{"formula": "CaSn3Se2S2", "sg": "P4/mmm, No. 123", "case": "(001) in-plane biaxial strain of +1%", "xc": "GGA-PBEsol", "unit-cell parameter a [Å]": 5.891, "cell length c [Å]": 5.824, "ρ_calc [g/cm³]": 5.079, "mean NN distance [Å]": 2.912, "shortest Ca–neighbor distance in the first coordination shell [Å]": 2.912, "longest center-to-vertex distance in the Ca coordination polyhedron [Å]": 2.946}
{"formula": "MoTiTe4", "sg": "P4/mmm", "case": "+1.5% biaxial strain in the (001) plane", "xc": "vdW-DF-cx", "magnetic moment [μB per atom]": 0.39}